| Formula | Symmetry | Theory | Density of states at the Fermi energy including spin-orbit interaction [per eV per atom] |
|---|---|---|---|
| Pa2CTe2 | #12 | r2SCAN meta-GGA | 0.40 |